HISS predicts that a Ge dangling bond (backed by two Si and one Ge) with added H near the interface of SiO2 on relaxed Si0.25Ge0.75(001) (1.4 Å deep in Si0.25Ge0.75, measured from interface 1) (remark: one site in one model; shallow levels aren't counted; a lower structure may be missing) has a stable charge across the gap of Si0.25Ge0.75 of 0.00 e.